Calculated properties

Crystal, System, Method, Remark, Result
HNMe2 adsorbed on bare monoclinic HfO2(-111), "coverage 0.76 per nm², intact", RPA+rSE@PBEsol//r2SCAN+rVV10, not checked against measurements, adsorption energy (negative if bound) -1.72 eV
ZrBr3 adsorbed on Si-terminated ZrSi2(021) (axes c < a < b), -, RPBE//rev-vdW-DF2, the same calculation in rev-vdW-DF2 missed its lab check, "adsorption energy (negative if bound) -2.03 eV; formation energy (against Zr(s), HBr(g) and H2(g)) -5.00 eV"
oxygen atom adsorbed on the clean (110) facet of RuO2, coverage 0.85 per nm², vdW-DF2, the same calculation in r2SCAN+rVV10 missed its lab check; may include a change of the slab's magnetic state, adsorption energy (negative if bound) -3.84 eV; adsorption energy (against half a free O2 molecule) -1.14 eV
RuO3(ads) on Si-precovered Ru(0001) with an Si areal density of 15.7 × 10^14 cm⁻², 1.02 nm² cell, RPBE//rev-vdW-DF2, the same calculation in rev-vdW-DF2 missed its lab check on clean surfaces; the surface itself rearranges; an adsorbed state may be short-lived; the layer is metastable, adsorption energy (negative if bound) -4.36 eV; change in adsorption energy from the clean surface (positive if weaker) -0.80 eV
"pyrrole adsorbed on Si0.5Ge0.5(100)-(2×1), with one H on each dimer atom", "coverage 0.82 per nm², intact", r2SCAN+rVV10 in VASP, not checked against measurements; one random arrangement of the alloy, adsorption energy (negative if bound) -0.33 eV
Co(iPr-amd)2 adsorbed on Si-terminated CoSi2(111) precovered with 16.1 Si per nm², "1.49 nm² cell, iPr-amd: N,N'-diisopropylacetamidinate", optB88-vdW//rev-vdW-DF2, the same calculation in rev-vdW-DF2 missed its lab check on clean surfaces, adsorption energy (negative if bound) -1.90 eV
"atomic F adsorbed on fluorinated α-Al2O3(1-102), with 8.2 terminal F and 8.2 bridging F per nm²", coverage 0.82 per nm², HSE06-D3//r2SCAN+rVV10, "not checked against measurements; the gap nearly closes, so it's sensitive to the cell and method; the clean slab may have lower forms; the surface is metastable, as it has a lower form; a bond of the surface opens", adsorption energy (negative if bound) -2.00 eV; adsorption energy (against half a free F2 molecule) -1.22 eV
"(CH3)3CNH2–MoSi2(110) adsorption system (tetragonal substrate, molybdenum/silicon surface termination)", -, r2SCAN+rVV10//rev-vdW-DF2, the same calculation in rev-vdW-DF2 missed its lab check, "adsorption energy (negative if bound) -1.43 eV; formation energy (against CH4(g), NH3(g) and H2(g)) 1.50 eV"
PH3 on clean GaN(10-10), "coverage 1.01 per nm², intact", RPBE-D3//r2SCAN+rVV10, not checked against measurements, adsorption energy (negative if bound) -0.91 eV
atomic O adsorbed on bare rutile SnO2(110), coverage 0.78 per nm², r2SCAN+rVV10, not checked against measurements; depends on the slab's thickness, adsorption energy (negative if bound) -2.25 eV; adsorption energy (against half a free O2 molecule) 0.59 eV
"adsorbed F atom on O-precovered Mo(110), O precoverage 8.0 × 10¹⁴ cm⁻²", 1.12 nm² cell, optB88-vdW//rev-vdW-DF2, the same calculation in rev-vdW-DF2 missed its lab check on clean surfaces, adsorption energy (negative if bound) -5.02 eV; change in adsorption energy from the clean surface (positive if weaker) 0.16 eV
Al(CH3)2F adsorbed on the Al/Rh-terminated RhAl(110) surface, -, r2SCAN+rVV10//rev-vdW-DF2, the same calculation in rev-vdW-DF2 missed its lab check, "adsorption energy (negative if bound) -2.01 eV; formation energy (against Al(s), CH4(g), HF(g) and H2(g)) -2.00 eV"
AlI3 adsorbate on the clean (111) surface of copper, "coverage 1.14 per nm², intact", vdW-DF2, "the same calculation in r2SCAN+rVV10 missed its lab check; partly dissociated, with a bond stretched by over 18%; counts from the monomer, though the vapour can be largely dimers", adsorption energy (negative if bound) -1.24 eV
cyclo-CH2CH2CH2CH2CH2 adsorbed on Rh(211), -, r2SCAN+rVV10//rev-vdW-DF2, the same calculation in rev-vdW-DF2 missed its lab check; the slab's lower magnetic state isn't used, adsorption energy (negative if bound) -0.89 eV; formation energy (against CH4(g) and H2(g)) 3.04 eV
"HfCl4 adsorbed on bare NiSi(010), in the setting Pnma, whose b is the shortest axis", "coverage 0.89 per nm², intact", r2SCAN+rVV10 in VASP, "not checked against measurements; the thin slab distorts; the surface is metastable, as it has a lower form", adsorption energy (negative if bound) -2.10 eV
"HF on 1L h-BN, free-standing", "coverage 0.74 per nm², intact", HSE06-D3//r2SCAN+rVV10, not checked against measurements, adsorption energy (negative if bound) -0.19 eV
SiHCl3 adsorbate on W(110), -, rev-vdW-DF2, "this method missed its lab check; some starts fell apart, so it may be short-lived", "adsorption energy (negative if bound) -0.56 eV; formation energy (against HCl(g), SiH4(g) and H2(g)) -2.97 eV"
XeF2 on Si(100)-(2×1) with each dimer atom capped by a single H, "coverage 0.85 per nm², intact", ωB97M-V//r2SCAN+rVV10, "not checked against measurements; at best metastable, as a reacted form is lower in r2SCAN+rVV10", adsorption energy (negative if bound) -0.26 eV
cyclo[CH2CH2CH2CH2CH2] adsorbed on Si-terminated Mo3Si(110), -, r2SCAN+rVV10//rev-vdW-DF2, the same calculation in rev-vdW-DF2 missed its lab check, adsorption energy (negative if bound) -0.52 eV; formation energy (against CH4(g) and H2(g)) 3.41 eV
"acetone adsorbed on hydroxylated monoclinic ZrO2(-111), with 4.5 bridging OH per nm²", "coverage 0.75 per nm², intact", HSE06-D3//r2SCAN+rVV10, not checked against measurements; a bond of the surface opens, adsorption energy (negative if bound) -1.38 eV
CH2F2 adsorbate on a clean TiO2(101) substrate (anatase phase), "coverage 0.86 per nm², intact", HSE06-D3//r2SCAN+rVV10, not checked against measurements, adsorption energy (negative if bound) -0.51 eV
trifluoroacetylacetone (enol) adsorbed on a free monolayer of MoS2, "coverage 0.72 per nm², intact", HSE06-D3//r2SCAN+rVV10, not checked against measurements, adsorption energy (negative if bound) -0.67 eV
"aniline adsorbed on TiN(111), with a full layer of NH in the places of the next N", "coverage 1.08 per nm², intact", RPA@PBEsol//r2SCAN+rVV10, not checked against measurements; an idealized termination, adsorption energy (negative if bound) -0.47 eV
N(CH3)3 adsorbate on Ni(111), -, rev-vdW-DF2, this method missed its lab check, "adsorption energy (negative if bound) -1.11 eV; formation energy (against CH4(g), NH3(g) and H2(g)) 1.52 eV"
B2H6 adsorbed on OH-terminated amorphous InGaZnO4 (6.9 OH nm⁻²), "coverage 0.86 per nm², intact", HSE06-D3//r2SCAN+rVV10, "not checked against measurements; one small patch, and a learned potential made the glass; the surface is metastable, as it has a lower form; at best metastable, as a reacted form is lower in r2SCAN+rVV10", adsorption energy (negative if bound) -0.46 eV
"RuCp2 adsorbed on Co(0001), with a full layer of H in fcc hollows", "coverage 1.19 per nm², intact", vdW-DF2, not checked against measurements, adsorption energy (negative if bound) -0.51 eV
SiH4 adsorbed on bare IrO2(110), "coverage 0.83 per nm², intact", r2SCAN+rVV10, "this method missed its lab check; the thin slab distorts; at best metastable, as a reacted form is lower in r2SCAN+rVV10", adsorption energy (negative if bound) -1.64 eV
"GeF4 adsorbed on silanol-terminated α-cristobalite SiO2(101), 4.9 single (non-geminal) silanols per nm²", "coverage 0.61 per nm², intact", r2SCAN+rVV10, "this method missed its lab check; at best metastable, as a reacted form is lower in r2SCAN+rVV10", adsorption energy (negative if bound) -0.64 eV
AlCl3 adsorbed on bare AlN(10-10), "coverage 1.08 per nm², intact", r2SCAN+rVV10, "not checked against measurements; counts from the monomer, though the vapour can be largely dimers; at best metastable, as a reacted form is lower in r2SCAN+rVV10", adsorption energy (negative if bound) -4.28 eV
trisilylamine adsorbed on bare MgO(100), "coverage 0.71 per nm², intact", r2SCAN+rVV10, "not checked against measurements; at best metastable, as a reacted form is lower in r2SCAN+rVV10", adsorption energy (negative if bound) -1.26 eV
SiF3I adsorbed on Si-terminated tetragonal WSi2(112), -, r2SCAN+rVV10//rev-vdW-DF2, the same calculation in rev-vdW-DF2 missed its lab check, "adsorption energy (negative if bound) -0.40 eV; formation energy (against HF(g), SiH4(g), HI(g) and H2(g)) -5.14 eV"
SiHF3 adsorbate on the silicon-terminated (111) face of TiSi2 in the C54 structure, -, RPBE//rev-vdW-DF2, "the same calculation in rev-vdW-DF2 missed its lab check; a pose with a barely broken bond is lower; some starts fell apart, so it may be short-lived", "adsorption energy (negative if bound) 0.08 eV; formation energy (against HF(g), SiH4(g) and H2(g)) -3.44 eV"